Simulation summary

Compound	Symmetry	Theory	Absorptive part of the interband relative permittivity at 3 eV	Absorptive part of the interband relative permittivity at 5 eV
AlAu₃Zn	#63	r2SCAN	8.1	3.9